Computed values

We ran DD-r2SCAN on the nitrogen-oxygen pair (N_Ge–O_i) in alpha-Ge (energetically preferred configuration in each charge state) and found that its relaxation volume (charge -1, Fermi level at the valence band top) is -6.1 Å³, its relaxation volume (charge -1, Fermi level at the conduction band bottom) is -13.9 Å³, its slope of the formation energy with tensile biaxial strain in the (001) plane (charge -1, Fermi level at the valence band top, minimum over orientations) is 34 meV/%, its slope of the formation energy with tensile biaxial strain in the (001) plane (charge -1, Fermi level at the valence band top, maximum over orientations) is 40 meV/%, its slope of the formation energy with tensile strain under uniaxial stress along [110] (charge -1, Fermi level at the valence band top, minimum over orientations) is -91 meV/% and its slope of the formation energy with tensile strain under uniaxial stress along [110] (charge -1, Fermi level at the valence band top, maximum over orientations) is 124 meV/%.
We ran r²SCAN on antimony at the silicon position (Sb_Si) in fluorite-type NiSi2 (remark: not checked against measurements) and found that its relaxation volume is 14.2 Å³, its slope of the formation energy with tensile biaxial strain in the (001) plane is -88 meV/% and its slope of the formation energy with tensile strain under uniaxial stress along [100] is -26 meV/%.
When a lithium antisite on the aluminum site (Li_Al) in LiAl (Fd-3m) is calculated with r²SCAN, the relaxation volume (108-site supercell) is -2.0 Å³ and the Bader charge of the antisite Li atom is 0.81 e.
When rhenium at the scandium position (Re_Sc) in L12 Al3Sc is calculated with RPBE (remark: not checked against measurements), the relaxation volume is -11.4 Å³, the slope of the formation energy with tensile biaxial strain in the (001) plane is 92 meV/% and the slope of the formation energy with tensile strain under uniaxial stress along [100] is 38 meV/%.